DFT results

## Ba<sub>2</sub>YInAg<sub>2</sub>S<sub>2</sub>Se<sub>4</sub> (C2/m), [100] axis strained uniaxially by +0.75%
DFT (PBEsol) results
CBM effective mass: 0.19 m_e

## Pd<sub>3</sub>Al (Pm-3m)
r2SCAN meta-GGA results
unit-cell edge length a: 3.875 Å
volumetric mass density: 9.883 g/cm³
mean nearest-neighbor separation: 2.740 Å
shortest interatomic distance involving Pd: 2.740 Å